First-principles data

| Formula | System | Method | Remark | Chemical shift ΔE_b of the oxygen 1s binding energy relative to oxygen bonded to molybdenum in MoO₂Cl₂ vapour [eV] |
|---|---|---|---|---|
| OH-terminated amorphous InGaZnO₄ (6.9 OH nm⁻²) | O atom (in ClMoO2; bonded to Mo; accepting an H bond from O; one of 2 alike) of the adsorbed product of the step O-H* + MoO2Cl2 → O-MoO2Cl* + HCl, adsorbed at an areal density of 0.86/nm² | PBEsol ΔSCF on r²SCAN+rVV10 geometries | not checked against measurements; one small patch, and a learned potential made the glass; the surface is metastable, as it has a lower form; the product may have lower forms; less sure, as electrons probably drifted into a level that the hole pulls down | -2.56 |